formula, space group, system, experimental value, method, remark, result
Nb3MoCN3, Pmm2, -, -, PBE, -, mean atomic volume 10.8 Å3/atom
Bi2Sr2CdCu2O8, I4/mmm, -, -, PBE+D3(BJ), -, calculated Eg 0.00 eV
PtPdSi2, Pmn2_1, -3% uniaxial strain parallel to [100], -, LDA, -, unit-cell parameter a 3.421 angstrom; lattice constant b 5.597 angstrom; unit-cell edge length c 6.031 angstrom; density ρ 10.29 g/cm³; nearest-neighbor distance averaged over all atoms 2.422 angstrom; minimum first-shell coordination distance d_min of Pd 2.417 angstrom
ordered Mg0.5Cd0.5Te, I-42d, +3% uniaxial strain parallel to [001], -, PBE, -, energy difference ΔE with respect to the unstrained lattice 2.243 meV/atom; uniaxial stress (tension positive) 0.729 GPa
In3Ga2AlP6, P3m1, -2.4% (0001) biaxial strain, -, PET-MAD-S 1.6+D3(BJ) (machine-learned potential), -, mean atomic volume 21.9 Å3/atom
Pb3Ge2Te5, R-3m, -, -, PET-OMat-S (machine-learned potential), -, arithmetic mean of the Voigt and Reuss shear moduli 23.99 GPa; modulus of elasticity (Hill average) 60.86 GPa; elastic stiffness c11 73.81 GPa; elastic stiffness c12 21.99 GPa; elastic stiffness c13 34.59 GPa; elastic stiffness c33 64.04 GPa
D022 VNi3, I4/mmm, -, "a = 3.54, c = 7.22 Å (D0_22)", PBEsol, -, unit-cell parameter a 3.479 angstrom; unit-cell edge length c 7.113 angstrom; density ρ 8.758 g/cm³; nearest-neighbor distance averaged over all atoms 2.460 angstrom
příbramite (CuSbSe2), Pnma, -2% biaxial strain in the (010) plane, -, HSE06+D3(BJ), -, calculated minimum vertical band gap 1.247 eV
NbSiC2, P3m1, -0.75% uniaxial strain parallel to [1-100], -, PBEsol, -, D(E) averaged from about 0.2 eV below to about 0.2 eV above EF 0.250 states/eV per atom; energy difference ΔE with respect to the unstrained lattice 0.662 meV/atom; uniaxial stress (tension positive) -2.205 GPa
tetragonal SrZrO3, I4/mcm, "+1.6% strain along the [001] axis, no transverse cell relaxation", -, MACE-MPA-0 (machine-learned potential), -, energy difference ΔE with respect to the unstrained lattice 3.689 meV/atom; uniaxial stress (tension positive) 4.974 GPa
Cr3Al2B, P4_132, -, -, PBE, -, total magnetic moment per atom 0.06 Bohr magnetons per atom
AgZn2GaS4, Pmn2_1, using the AgCd2GaS4 cell parameters, -, HSE06@PBE, -, calculated Eg 2.28 eV
BiSbS3, -, "sheet, +1.6% biaxial strain in its plane", -, BLYP, -, ionization potential 6.01 eV
YRu3SnSi, P-6m2, -, -, PBEsol, -, total magnetic moment per atom 0.06 Bohr magnetons per atom
SiCO4, C2, -, -, PBE, -, mean atomic volume 13.2 Å3/atom
ordered Sn0.2Si0.3Ge0.5, I-4m2, -, -, RPBE, doubtful: the gap is so narrow that the bands may be crossed or inverted, calculated minimum vertical band gap 0.108 eV